Compound & System & Method & Mean bond length from Bi to the ligand's alcohol OH [Å] & Average Bi–OH bond length [Å] & Average Bi–OH₂ bond length [Å] & Number of hydrogen bonds accepted from the solute by outer-shell water molecules & Number of HOH···solute hydrogen bonds from the outer waters \\
\hline
aqueous [Bi(C$_{2}$H$_{8}$NO)(OH)(H$_{2}$O)$_{5}$]³⁺ ion & pentagonal bipyramidal, singlet, ligand bound by 1 alcohol OH, protonated at amine N and coordinated alcohol O; ligand, in any protonation state: ethanolamine & B3LYP-D4/C-PCM with 12 explicit outer waters & 2.499 & 2.166 & 2.603 & 12 & 4 \\